First-principles data

Formula  Symmetry  Case  Functional  Remark  Electron band mass [m₀]
strontium calcium iodide Sr2CaI6  C2/m  -  revTPSS  doubtful  0.66
actinium zinc vanadium nitride AcZn2VN4  I-42m  -  r²SCAN  -  0.94
SnTeS4  Pmn21  -  LDA  -  0.22
SnSi2GeSe8  C2  -  BEEF-vdW  -  0.81
ScGaSi2O7  C2  -  HSE06  -  0.61
HfZr2TiS4O4  C2  -  rMS-RPBEl  doubtful  0.61
InSbSSe2  P3m1  sheet, 1 layer  revTPSS  -  0.16
Sc2In2Al2GaN7  Cm  -  r²SCAN  -  1.04
titanium platinum oxide TiPtO4  I41md  -  r2SCAN+D3(BJ)  -  0.96
Lu3TeSe2H3  R32  -  r²SCAN  -  0.25
Al4PAs3  P3m1  -  WC  -  0.35
aluminum indium arsenide Al2InAs3  Cmc21  -  TASK  -  0.38
PbZnSeTe  P3m1  -  HSE06+D3  -  0.15
Cs2AgCuO4  Amm2  -  LDA  doubtful  2.70
Sb6Se6TeS2  Cm  -  r2SCAN+D3(BJ)  -  0.16
ZnP2  Pna21  -  PBEsol+D3(BJ)  -  0.47